HISS run on near-interfacial V_O defect containing 2 added H atoms, a-HfO2 on a-In2O3, at a depth of 2.0 Å in amorphous HfO2 from interface 1 (remark: one site in one model; shallow levels aren't counted; the passivant doesn't stay bonded at the defect) finished: thermodynamically stable charge state for all Fermi levels in the gap of amorphous In2O3 = 4 e